First-principles data

Calculations on KMo2F7 (Fm-3m) (transition: Néel) with r²SCAN+U fit to orders, Monte Carlo yield a Néel temperature by the fit to orders of 264 K.

Calculations on KCoFe3O7 (P3) with r²SCAN+U fit to orders, Monte Carlo yield a Néel temperature by the fit to orders of 1202 K.

Calculations on cubic perovskite AgNiF3 (Pm-3m) (transition: Néel) with r²SCAN+U fit to orders, Monte Carlo yield a Néel temperature by the fit to orders of 216 K.

Calculations on NaGdSiSe4 (Pnma) (transition: Néel) with r²SCAN fit to orders, Monte Carlo yield a Néel temperature by the fit to orders of 1 K.